Computed values

the reaction CH2CH* → C2H2* + H* on Rh(100) by RPBE//rev-vdW-DF2 (remark: not checked against measurements) => ΔE of reaction with adsorbates at infinite separation -0.56 eV
Al(C₂H₅)Cl₂ on the θ-CuAl₂(101) surface terminated by Al and Cu by rev-vdW-DF2 (remark: this method missed its lab check) => adsorption energy (negative values indicate binding) -1.50 eV, E_form using solid Al and CH₄, HCl and H₂ gases as references -2.26 eV
amorphous In-Ga oxide (In:Ga = 1:1), In atom (with a share of the trapped electrons; neighbours O at 2.09, 2.11, 2.16 and 2.56 Å; nearest metal In at 2.79 Å; 4.7 Å from the defect) at interstitial H (charge -1; as a hydroxyl; nearest metals Ga at 2.6 Å, In at 2.7 Å, In at 2.9 Å, In at 2.9 Å and Ga at 2.9 Å) by LAK ΔSCF on r2SCAN geometries (remark: not checked against measurements; a learned potential made the glass; metals trap two of the electrons, and in HSE06 such forms are almost never as stable as charge +1; without the cell's charged background, about 0.2 eV higher per unit of positive charge) => ΔBE(In 3d) relative to the In mean in the defect-free film -0.33 eV
ZrHfO₄ in Pc, monoclinic, complex of Ti substituting for Hf and Al substituting for Hf, polar orthorhombic phase, Hf and Zr in alternate (001) planes, charge -2, spin 1/2, about C1 symmetry, nucleus: Al with 6 O at 1.89 to 2.10 Å, part of the defect, 3.61 Å from the atom with the most spin by PBEsol on HSE06 geometries => quadrupole coupling constant C_Q(²⁷Al) -6.14 MHz, local spin population from Voronoi analysis 0.001 electrons